compound & system & method & remark & result \\
\hline
decomposition of surface-bound O$_2$ to 2 surface-bound oxygen atoms on Rh(111) already carrying 11.9 O per nm² & slab area 1.01 × 10⁻¹⁴ cm² per cell & r2SCAN+rVV10//rev-vdW-DF2 & the same calculation in rev-vdW-DF2 missed its lab check on clean surfaces' barriers; the slab's lower magnetic state isn't used & activation energy from the adsorbed reactant 0.48 eV; reverse E$_a$ relative to isolated adsorbed products 2.26 eV; TS energy shift, covered minus clean surface, gas-referenced 1.60 eV \\
splitting of chemisorbed SiClF$_3$ into adsorbed SiClF$_2$ and a fluorine adatom on Si-terminated WSi$_2$(112) with the tetragonal structure & - & RPBE//rev-vdW-DF2 & the reactant is unbound in this method, so this means little & activation energy from the adsorbed reactant 0.90 eV \\